DFT results

[LDA] VHfS2Te2 (P2/m), sheet, 2 layers: net moment = 0.19 μB per atom
[PBEsol] Pb2UCoO6 (Fm-3m) (remark: doubtful): net moment = 0.30 μB per atom
[r²SCAN] Cd2AgLi3Ge2Se6Te2 (P1): calculated band gap = 0.95 eV
[PBEsol] Ga2NiCoIr2Hf2 (P-4m2): density of states within about 0.4 eV of the Fermi level = 0.536 states/eV per atom, spin polarisation near the Fermi level = 8.75 %, largest spin moment on one atom = 1.027 μB